DFT results

Formula & Symmetry & Functional & Calculated band gap [eV] \\
\hline
silver hexachloroplatinate (Ag2PtCl6) & P-31m, #162 & r2SCAN+rVV10 & 1.07 \\
ReLiN2 & P63/mmc, #194 & HSE & 0.81 \\